DFT results

| Crystal | Space group | Method | Result |
|---|---|---|---|
| V2CSe2 | R-3m, No. 166 | r2SCAN+rVV10 | field gradient Vzz (V) -0.86 ×10²¹ V/m²; field gradient's asymmetry (V) 0.25; quadrupole coupling size (V) 1.08 MHz; highest NQR line (V) 0.229 MHz; field gradient Vzz (C) 0.34 ×10²¹ V/m²; field gradient's asymmetry (C) 0.11 |
| Na3Tl2InO6 | C2/m, No. 12 | r2SCAN | shear modulus 49.7 GPa; Young's modulus 127 GPa; Poisson ratio 0.27; density 7.28 g/cm³; hydrostatic bulk modulus 90.4 GPa; universal anisotropy index 0.41 |
| ordered Cs0.25Rb0.25K0.5H | I4/mmm, No. 139 | r2SCAN+rVV10 | energy above hull 31 meV/atom; cohesive energy 1.87 eV/atom; density 2.40 g/cm³ |
| La2ScSn2 | Immm, No. 71 | r2SCAN | nearest neighbours (Sc–Sn) 2.95 Å; nearest neighbours (La–Sn) 3.42 Å |
| Ti5Mn4Au | P4/mmm, No. 123 | r2SCAN | reflectance (450 nm) 50 %; reflectance (550 nm) 53 %; reflectance (633 nm) 52 %; reflectance (650 nm) 51 % |
| Mn2WGa | Fm-3m, No. 225 | r2SCAN | mean Bader basin volume (Mn) 11.8 Å³; mean Bader basin volume (W) 18.5 Å³; mean Bader basin volume (Ga) 14.6 Å³ |
| ZrSe2 | P21/m | r2SCAN | gap slope with pressure -51.3 meV/GPa; calculated gap slope with log volume 3.33 eV; calculated least direct gap slope with log volume 3.21 eV; hydrostatic bulk modulus 65.0 GPa |
| BiCdNpO6 | P-31c, No. 163 | r2SCAN | field gradient Vzz (O) -4.47 ×10²¹ V/m²; field gradient's asymmetry (O) 0.90; quadrupole coupling size (O) 2.76 MHz; highest NQR line (O) 0.743 MHz |
| NbCo2Ni | R-3m, No. 166 | r2SCAN | log moment slope with log volume 3.20; hydrostatic bulk modulus 228 GPa |
| Ca2B2O5 | P2_1/c, No. 14 | r2SCAN shifted to the HSE06 gap | refractive index at 589 nm (at 13° from a) 1.62; refractive index at 589 nm (along b) 1.67; refractive index at 589 nm (at 16° from c) 1.68 |
| LaAuSe | P4/nmm, No. 129 | r2SCAN+rVV10 | volume 25.3 Å³/atom |
| Y2CuAl | P4/mmm, No. 123 | r2SCAN | energy of formation -0.33 eV/atom |
| Rb3Tl3SnO8 | R-3m, No. 166 | r2SCAN shifted to the HSE06 gap | refractive index at long wavelengths 2.00; electronic permittivity 3.99; refractive index at 589 nm 2.09; birefringence at long wavelengths 0.133; birefringence at 589 nm 0.151; onset of direct absorption at 1 per μm 2.97 eV |
| Cs3BiO4 | Imm2, No. 44 | r2SCAN + SOC | valence spin splitting 0.00 meV; conduction spin splitting 0.00 meV |
| La3Ni2Ga3 | C2/m, No. 12 | r2SCAN | states at the Fermi level 0.69 per eV per atom |
| Sr3Sc2Bi4 | C2/m, No. 12 | r2SCAN+rVV10 | shear modulus 14.6 GPa; Young's modulus 37.4 GPa; Poisson ratio 0.28; density 6.25 g/cm³; hydrostatic bulk modulus 27.5 GPa; universal anisotropy index 0.57 |